{"formula": "UPtCsSe3", "sg": "Cmcm", "xc": "r2SCAN+rVV10", "average Bader charge of Cs [e]": 0.79, "average Bader charge of Pt [e]": -0.36, "average Bader charge of U [e]": 1.90, "average Bader charge of Se [e]": -0.78}